Experimentally, unstrained WSe2 (2H, P63/mmc) has a smallest direct gap of 1.73 eV. Within rev-vdW-DF2, 2H-tungsten diselenide ((0001) plane strained biaxially by -0.75%) is found to have a calculated smallest direct gap of 1.606 eV.

Ag2AlSn in P-6m2 was studied in DFT-PBEsol, where its volume equals 20 Å³/atom.

monoclinic Mo₂W₂SSe₇ in Pm (+4.5% (001) biaxial strain, out-of-plane dimension fixed) was studied in GFN1-xTB (tight binding) (remark: doubtful: it relaxed to a cell whose proportions differ from the given one's by over 8%), where its hole mass (harmonic mean over directions) equals 0.598 m_e, its energy relative to the unstrained cell equals 41.07 meV/atom and its mean in-plane stress, positive in tension equals 7.062 GPa.

Within HSEsol, cubic In₃CaNaP₄ in P-43m (fixed NaSrIn₃P₄ cell) is found to have a calculated smallest direct gap of 0.841 eV.

monoclinic Pd₂TaHfSi₄ in Pm ((100) plane strained biaxially by +2%) was studied in DFT (LDA), where its density of states within about 0.2 eV of the Fermi level equals 0.308 states/eV per atom.

Within DFT-PBE, MgZn2O3 in P63mc is found to have a volume of 12 Å³/atom.

Within MACE-MPA-0 (machine-learned potential), tetragonal AgCsGe₂Cl₆ in P4/mmm (remark: without LO-TO splitting) is found to have a highest zone-center phonon of 270 cm-1.

Ir5Co3Al8 in Amm2 (-1% biaxial strain in the (100) plane) was studied in DFT (LDA), where its volume equals 12 Å³/atom.

Ca2FeVO6 in P4/mmm was studied in PET-OMat-S (machine-learned potential), where its volume equals 11 Å³/atom.

Within SCAN, L12 Ga₃Lu is found to have a density of states within about 0.2 eV of the Fermi level of 0.355 states/eV per atom and a mean Fermi velocity of 8.321 10⁵ m/s.

tetragonal TaInN₂F₂ in P-4m2 was studied in GW (G₀W₀@PBE), where its calculated smallest direct gap equals 1.994 eV.

Within PBE+U, tetragonal V₂Rb₃CsF₁₂ in P-4m2 is found to have a formation energy of -3.2 eV/atom.

cubic In₃La in Pm-3m was studied in vdW-DF-cx, where its volume equals 26 Å³/atom.

Within DFT-PBEsol, orthorhombic ordered PbS₀.₇₅Se₀.₂₅ in Cmmm ((001) plane strained biaxially by +3%) (remark: doubtful: it includes the strain energy of another functional's geometry) is found to have an energy relative to the unstrained cell of 31.53 meV/atom.

KLaZr2O6 in Imm2 was studied in DFT-PBE (remark: doubtful), where its hole mass (harmonic mean over directions) equals 4.817 m_e.

trigonal Al₅GaSb₆ in P3m1 was studied in SevenNet-0 (machine-learned potential), where its formation energy equals -0.2 eV/atom.

Within DFT-PBE, trigonal Ga₃In₃N₄As₂ in P3m1 ((10-10) plane strained biaxially by +0.5%) is found to have a volume of 18 Å³/atom.

rhombohedral VCrO₃ in R3c (strained +1.5% in shear between [1-100] and [11-20]) was studied in PET-OMat-S (machine-learned potential), where its energy relative to the unstrained cell equals 0.537 meV/atom and its shear stress equals 1.162 GPa.

Within AM05, GeSi3C3Sn in P3m1 (+3% biaxial strain in the (0001) plane, other dimensions held) is found to have a density of states within about 0.2 eV of the Fermi level of 0.117 states/eV per atom.

orthorhombic Ni₂PtFe in Pmm2 was studied in SevenNet-l3i5 (machine-learned potential), where its formation energy equals -0.1 eV/atom.

tetragonal zirconium oxysulfide (-1% uniaxial strain parallel to [110]) was studied in DFT (r2SCAN), where its lowest optical phonon at the zone centre (negative if imaginary) equals 166.0 cm⁻¹.

Within GFN1-xTB (tight binding), monoclinic ordered Ge₀.₄Si₀.₆ in C2/m (+2.4% (001) biaxial strain, out-of-plane dimension fixed) is found to have a hole mass (harmonic mean over directions) of 0.218 m_e, an energy relative to the unstrained cell of 13.68 meV/atom and a mean in-plane stress, positive in tension of 3.692 GPa.

Within DFT (r2SCAN), δ-tungsten carbide (remark: without LO-TO splitting) is found to have a highest zone-center phonon of 618 cm-1.

A two-dimensional structure of CrPbTe₃ was studied in rSCAN, where its density of states within about 0.2 eV of the Fermi level equals 0.305 states/eV per atom, its spin polarisation near the Fermi level equals -11.51 % and its largest spin moment on one atom equals 2.921 μB.